Simulation summary

1. Tl2PbCu(NO2)6(010) surface (space group No. 69), terminated by half a layer of Tl2O4 over N, from the bulk band edges: r2SCAN E_vac − E_CBM 4.96 eV